Computed values

Al4RhY2Ge2 (space group I4/mmm), (101)-oriented surface, 8.1 Å thin film / DFT-LDA / density of states N(E) averaged over approximately EF ± 0.2 eV 0.617 states/eV per atom
CoFeAs (space group P-62m), Ru on the Fe site, 1-in-9 replacement / AM05 / density of states N(E) averaged over approximately EF ± 0.4 eV 0.869 states/eV per atom / spin polarisation of the electronic states near the Fermi level -55.21 % / total spin magnetic moment of the cell 19.15 μ_B / maximum local spin moment 2.134 μ_B
Ti3MnRh2 (space group P4/mmm), neutral Ti-on-Mn antisite, 24-atom cell, from the pure elements / r2SCAN meta-GGA / defect formation enthalpy ΔHf 1.02 eV
TiWHf2O8 (space group Immm) / r2SCAN meta-GGA / mean atomic volume 11.8 Å3/atom
Ru3W (space group I4/mmm), (100)-oriented surface, 3.8 Å thin film / AM05 (remark: doubtful: it includes the strain energy of another functional's geometry) / surface energy 3.53 J/m2
BiCd2Ag3O6 (space group C2/m), (010)-oriented surface, 5.1 Å thin film / HSE06 hybrid DFT / calculated direct gap Eg,dir 1.232 eV
Rb2Li2SeTe (space group P4mm) / HSE06 hybrid DFT / calculated band gap Eg 3.20 eV
HfAuAg, (110) film, about 8 Å thick, with Cd for the outermost Ag / r2SCAN meta-GGA / density of states N(E) averaged over approximately EF ± 0.2 eV 0.628 states/eV per atom